Computed values

With HSEsol, we obtain for tetragonal Sc5Ag4Zn (P4/mmm) a calculated VBM–CBM gap of 0.0 eV.
With PET-OMat-S (machine-learned potential), we obtain for Hf4AlC2Te (P-6m2) a volume of 17 Å³/atom.
With r²SCAN, we obtain for HMnOI (Pmc21) (-3% biaxial strain in the (010) plane, other dimensions held) a net magnetization of 0.0 μB/atom.
Calculations on X2-Y2SiO5 (biaxially strained by -1% in the (001) plane) with r²SCAN yield a me* of 0.60 m₀.
Calculations on cubic HfRh3B (Pm-3m) with r²SCAN yield a formation enthalpy of -0.8 eV/atom.
Calculations on triclinic CuS2C2O6F6 (P-1) with LDA+U yield a net magnetization of 0.1 μB/atom.
Calculations on trigonal Co7Al2 (P-3m1) with PBEsol yield a calculated VBM–CBM gap of 0.0 eV.
Calculations on ZrNbSe4 (P2/m) (-3% uniaxial strain along [001]) with v2-sregTM yield a near-Fermi-level density of states (DOS, window half-width ≈ 0.2 eV) of 0.442 states/eV per atom.